hybrid DFT (HSE06) run on CsVS3 (space group Immm) finished: calculated minimum direct energy gap = 1.48 eV
hybrid DFT (HSE06) run on Cu2SiSe3 (space group Cmc2_1) finished: calculated minimum direct energy gap = 1.77 eV, calculated electronic band gap Eg with SOC included = 1.70 eV
hybrid DFT (HSE06) run on Mg2TiO4 (space group Imma) finished: calculated minimum direct energy gap = 5.23 eV, crystallographic density Dx = 3.57 g/cc, energy above the lowest-energy combination of other phases = 25 meV atom⁻¹ [experiment: Mg2TiO4 (Fd-3m): density 3.53 g/cm³ (298 K)]
hybrid DFT (HSE06) run on Yb3AsN (space group Pnma) finished: calculated minimum direct energy gap = 0.39 eV
hybrid DFT (HSE06) run on Ca2Ge3O8 (space group R-3c) finished: calculated minimum direct energy gap = 3.20 eV
hybrid DFT (HSE06) run on Cs2Li2CuGaS4 (space group Ibam) finished: calculated minimum direct energy gap = 3.60 eV, calculated electronic band gap Eg with SOC included = 3.56 eV
hybrid DFT (HSE06) run on Mg2CdBe2Te5 (space group P21) finished: calculated minimum direct energy gap = 3.16 eV, calculated electronic band gap Eg with SOC included = 2.84 eV
hybrid DFT (HSE06) run on IrAsS (space group Pmn2_1) finished: calculated minimum direct energy gap = 2.32 eV, calculated electronic band gap Eg with SOC included = 1.62 eV
hybrid DFT (HSE06) run on indium titanate (space group Pnma) finished: calculated minimum direct energy gap = 3.77 eV, calculated electronic band gap Eg with SOC included = 3.74 eV, crystallographic density Dx = 6.28 g/cc, energy above the lowest-energy combination of other phases = 9 meV atom⁻¹ [experiment: density 6.25 g/cm³ (measured density)]
hybrid DFT (HSE06) run on Sr3HfO5 (space group P4/mbm) finished: calculated minimum direct energy gap = 5.15 eV, calculated electronic band gap Eg with SOC included = 5.13 eV
hybrid DFT (HSE06) run on MgAl2SiN4 (space group Pmn2_1) finished: calculated minimum direct energy gap = 5.80 eV
hybrid DFT (HSE06) run on lanthanum(III) selenide (space group Pnma) finished: calculated minimum direct energy gap = 1.32 eV, calculated electronic band gap Eg with SOC included = 1.17 eV, crystallographic density Dx = 6.07 g/cc [experiment: La2Se3 (I-43d): band gap 2.3 eV; La2Se3 (cubic, I-43d): density 6.15 g/cm³ (theoretical density)]